First-principles data

Nb2S5 [R-3m]
functional: r2SCAN+rVV10
V/N: 19.1 Å³ per atom